Simulation summary

| Crystal | Symmetry | Functional | Electronic dielectric permittivity εel (r2SCAN meta-GGA) | experiment |
|---|---|---|---|---|
| lithium strontium vanadate | I-4 | r2SCAN | 3.25 | - |
| Ga2Se3 | P31 | r2SCAN | 6.87 | Ga2Se3 (phase not stated): electronic permittivity 8.9 |
| K3TaNb2B6O18 | Pc | r2SCAN | 3.16 | - |
| LiCaCuSiS4 | Pc | r2SCAN | 5.00 | - |
| WSi2N4 | P-6m2 | r2SCAN | 6.03 | - |
| HgTiO3 | R-3c | r2SCAN | 7.57 | - |
| LaFe3IrSb12 | R-3 | r2SCAN | 27.36 | - |
| LiSbO2 | P21/c | r2SCAN | 4.08 | - |